Computed values

formula  symmetry  functional  remark  onset of direct absorption at 1 per μm [eV]  calculated onset above band gap [eV]  onset of direct absorption at 10 per μm [eV]  direct absorption at 589 nm [per μm]  efficiency of an ideal solar cell 0.5 μm thick by direct absorption [%]
orthorhombic CrH2Li3O2  Cmmm  r²SCAN shifted to the HSE06 gap  -  4.60  0.37  5.00  0.00  0.0
orthorhombic scandium orthotantalate  Pnc2  r²SCAN shifted to the HSE06 gap  -  5.44  0.17  5.83  0.00  0.0
Hf2ON2  P1  r²SCAN shifted to the HSE06 gap  -  3.74  0.56  4.25  0.00  0.9
rhombohedral boron monoselenide  R3m  r²SCAN+rVV10 shifted to the HSE06 gap  -  3.96  1.32  4.30  0.00  0.0
orthorhombic sodium tribromide  Pnma  r²SCAN+rVV10 shifted to the HSE06 gap  -  3.38  0.15  3.47  0.00  1.9
tetragonal BaCr4O12Sb2  I4/m  r²SCAN+U shifted to the HSE06 gap  -  4.85  0.17  5.21  0.00  0.0
monoclinic C3H7NO5  P21/c  r²SCAN+rVV10 shifted to the HSE06 gap  -  6.60  0.04  6.81  0.00  0.0
orthorhombic NaO6SbW  Imma  r²SCAN shifted to the HSE06 gap  -  4.52  0.17  4.70  0.00  0.0
rhombohedral B2O6RbU  R-3  r²SCAN+U shifted to the HSE06 gap  -  4.84  0.81  4.98  0.00  0.0
(NH4)2MgF4  P21/c  r²SCAN+rVV10 shifted to the HSE06 gap  -  8.97  0.34  9.51  0.00  0.0
NiGa2GeO6  C2/c  r²SCAN+U shifted to the HSE06 gap  -  4.20  0.62  5.35  0.00  0.1
orthorhombic C4Fe2Na6O16S  Fddd  r²SCAN+U shifted to the HSE06 gap  -  5.14  1.01  6.81  0.00  0.0
triclinic F7SbSr  P-1  r²SCAN shifted to the HSE06 gap  -  6.59  0.34  8.24  0.00  0.0
monoclinic Ba2KO6Re  P21/c  r²SCAN shifted to the HSE06 gap  -  3.83  0.32  4.11  0.00  0.3
CoAm2(SO4)2(TeO3)2  P-1  r²SCAN+U shifted to the HSE06 gap  -  3.21  0.00  6.15  0.00  2.0
monoclinic F8OSb2  P2/c  r²SCAN+rVV10 shifted to the HSE06 gap  -  4.80  0.15  5.48  0.00  0.0
orthorhombic C2H3Cl3GaN  Pnma  r²SCAN+rVV10 shifted to the HSE06 gap  -  6.73  0.21  6.86  0.00  0.0
Mg2MnO2(BO3)  Pbam  r²SCAN+U shifted to the HSE06 gap  -  2.94  0.02  4.88  0.00  4.6
NaInCr2O8·2H2O  C2/m  r²SCAN shifted to the HSE06 gap  -  4.21  0.12  4.30  0.00  0.0
rhombohedral FeLa2O6Sn  R-3  r²SCAN+U shifted to the HSE06 gap  -  3.62  0.60  4.86  0.00  1.3
triclinic C14H11FN2OS  P-1  r²SCAN+rVV10 shifted to the HSE06 gap  -  3.49  0.18  3.56  0.00  1.3
trigonal CaCl6MgPb  P-31c  r²SCAN shifted to the HSE06 gap+SOC  -  4.24  0.04  4.49  0.00  0.0
monoclinic C2H2KN5O2  P21/c  r²SCAN+rVV10 shifted to the HSE06 gap  -  5.41  0.01  5.41  0.00  0.0
monoclinic Br4CsMnNa  P21/m  r²SCAN+U+rVV10 shifted to the HSE06 gap  -  4.93  0.19  5.56  0.00  0.0
orthorhombic Ho2PbS4  Pnma  r²SCAN shifted to the HSE06 gap  4f levels left out  3.47  0.34  3.77  0.00  1.3
orthorhombic Cl2MnO6Sb4  P212121  r²SCAN+U shifted to the HSE06 gap  -  3.86  0.20  4.26  0.00  0.3
rhombohedral CdO6PdSr3  R-3c  r²SCAN shifted to the HSE06 gap  -  3.72  0.19  3.98  0.00  0.5
rhombohedral BiCl6CsIn2  R3  r²SCAN shifted to the HSE06 gap+SOC  -  2.77  0.02  3.84  0.00  6.6
antarcticite (CaCl2·6H2O)  -  r²SCAN+rVV10 shifted to the HSE06 gap  -  6.53  0.08  7.46  0.00  0.0
monoclinic Ga4O15Sr6Y2  C2  r²SCAN shifted to the HSE06 gap  -  5.30  0.06  6.14  0.00  0.0
trigonal Ba2Cl2Te  P-3m1  r²SCAN+rVV10 shifted to the HSE06 gap  -  4.02  0.29  4.14  0.00  0.0
gamma-tantalum oxide nitride  -  r²SCAN shifted to the HSE06 gap  -  3.66  0.25  3.71  0.00  0.6